First-principles data

MoCr4Pt (space group F-43m), Fe substituting for Cr, 1 in 16 | hybrid DFT (HSE06) (remark: doubtful: the cell isn't fully relaxed) | electronic DOS in a window of about ±0.4 eV centered on the Fermi energy: 0.662 states/eV per atom
Cu6Al(0001) surface (space group R-3m), 14.3 Å film | WC | calculated band gap: 0.00 eV
HfTeSe4 (space group P2/m), isolated sheet, 2 layers | DFT (LDA) (remark: doubtful) | hole effective mass m_h* harmonically averaged over directions: 0.393 m0
BaZn2AlSn(100) surface (space group I4mm), 4.6 Å film | r²SCAN+D3(BJ)+SOC | electronic DOS in a window of about ±0.2 eV centered on the Fermi energy: 0.477 states/eV per atom
Sc5S6 (space group C2/m), substitutional Y impurity at the Sc site (site 3 of 3), 1 in 15 | GAM | electronic DOS in a window of about ±0.4 eV centered on the Fermi energy: 0.447 states/eV per atom
SnPb (space group I-4m2) | DFT-PBEsol | electronic DOS in a window of about ±0.4 eV centered on the Fermi energy: 0.541 states/eV per atom | ΔH_mix from the I41/amd end members Sn and Pb: 24.38 meV atom⁻¹
scandium(III) telluride (Sc2Te3) (space group R-3), (11-20)-oriented surface, 7.0 Å film | hybrid DFT (HSE06) | surface energy per unit area: 0.50 J m-2
Fe4Ni5(100) surface (space group I4/mmm), 3.8 Å film | DFT-PBEsol | magnetization M: 1.60 μ_B/atom
Mg2B (space group P-3m1), (11-20) surface, 9.4 Å film | hybrid DFT (HSE06) (remark: doubtful: it includes the strain energy of another functional's geometry) | surface energy per unit area: 1.25 J m-2
HfRhAs(010) surface (space group Pnma), 7.8 Å film | optB86b-vdW (remark: doubtful: it includes the strain energy of another functional's geometry) | surface energy per unit area: 2.14 J m-2
SnSi3C2Ge2 (space group Fmm2) | DFT (LDA) | calculated band gap: 0.00 eV
Te2As2Se (space group R-3m), sheet, 3 layers | HSE06+D3 | mean nearest-neighbour (NN) spacing: 2.781 Å | out-of-plane distance between the outermost atoms: 26.15 Å | mean layer spacing: 9.811 Å
CoNiCu3 (space group I4mm) | DFT-PBEsol | magnetization M: 0.41 μ_B/atom
YbCd2Sb2 (space group P-3m1) | DFT-PBEsol | electronic DOS in a window of about ±0.4 eV centered on the Fermi energy: 0.057 states/eV per atom
In3Al2As2Sb3 (space group Cm), Zn substituting for Al (site 2 of 2), 1 in 6 | PBEsol+D3(BJ) (remark: doubtful: it includes the strain energy of another functional's geometry) | energy of substitution: 0.29 eV
stibnite Sb2S3 (space group Pnma), Pb substituting for Sb (3-fold site), 1 in 16 | r²SCAN+rVV10+SOC (remark: doubtful: it includes the strain energy of another functional's geometry) | energy of substitution: 0.34 eV
stannite-type copper zinc germanium sulfide, substitutional Ir impurity at the Zn site, 1 in 4 | r²SCAN+D3(BJ)-ATM+SOC | energy of substitution: 2.89 eV
famatinite-type Cu3AsSe4, substitutional Fe impurity at the As site, 1 in 4 | hybrid DFT (HSE06) | net μ_spin per cell: 3.195 μB | largest local magnetic moment (spin contribution): 3.717 μB
K2TiF5(100) surface (space group Immm), 8.0 Å film | DFT (r2SCAN) | mean nearest-neighbour (NN) spacing: 2.106 Å | distance between the top and bottom atomic planes of the slab: 6.223 Å | minimum interatomic distance: 1.932 Å
MgHfTi2O7 (space group C2), neutral Ti self-interstitial, 33-atom cell, from the pure elements | MS-PBEl (remark: doubtful: it includes the strain energy of another functional's geometry) | formation energy E_f: 1.58 eV
Bi3AsTe3(010) surface (space group P2_1/m), 8.6 Å film | DFT (r2SCAN) | conduction band minimum below the vacuum level: 4.60 eV
Sr2Hg3Al (space group P-6m2) | PET-MAD-S 1.6 (machine-learned potential) | modulus of rigidity (Hill average): 18.60 GPa | E_Hill: 47.57 GPa | C11: 82.38 GPa | C12: 36.69 GPa | C13: 23.54 GPa | C33: 33.23 GPa
Y2PtSi3 (space group P6/mmm), substitutional Cu impurity at the Pt site, 1 in 4 | HSEsol | electronic DOS in a window of about ±0.4 eV centered on the Fermi energy: 0.280 states/eV per atom
Pd3AsSe (space group C2/m) | HSEsol | calculated band gap: 0.00 eV